Computed values

Calculations on LuInAl2O6 (P4/mmm) with SevenNet-l3i5 (machine-learned potential) (remark: without LO-TO splitting) yield a maximum zone-center phonon frequency (no LO-TO splitting) of 843 cm^-1.